{"compound": "dichromium phosphide (Cr2P)", "space_group": "Fm-3m", "method": "LDA", "electronic DOS in a window of about ±0.4 eV centered on the Fermi energy [states/eV per atom]": 1.515, "spin polarisation near the Fermi level [%]": 19.93, "maximum atom-resolved spin moment [μB]": 1.229}
{"compound": "Nb2MoO8", "space_group": "C2/m", "system": "on the lattice of V2MoO8", "method": "LDA", "electronic DOS in a window of about ±0.4 eV centered on the Fermi energy [states/eV per atom]": 0.128}
{"compound": "Bi2AlBa7O2", "space_group": "I4/mmm", "method": "PBEsol", "electronic DOS in a window of about ±0.4 eV centered on the Fermi energy [states/eV per atom]": 0.479}
{"compound": "PdRu3Hf8", "space_group": "P4/mmm", "method": "PBEsol", "electronic DOS in a window of about ±0.4 eV centered on the Fermi energy [states/eV per atom]": 0.899, "arithmetic mean of the Voigt and Reuss shear moduli [GPa]": 73.58, "E_Hill [GPa]": 191.1, "elastic stiffness c11 [GPa]": 279.7, "elastic stiffness c13 [GPa]": 117.2, "elastic stiffness c33 [GPa]": 207.7}